DFT results

CaCdB2O5 (Pc, No. 7) | DFT-r2SCAN | net magnetic moment: 0.00 μB per atom